Crystal; Case; Functional; Remark; Metastable charge-state transition level (1+/0) referenced to the VBM [eV]; Metastable charge-state transition level (1+/0) under the CBM [eV]
cuprite Cu2O; vacancy–H defect pair (V_{O}–H_{i}); hybrid DFT (HSE06); the atom fills the vacancy; 1.32; 0.71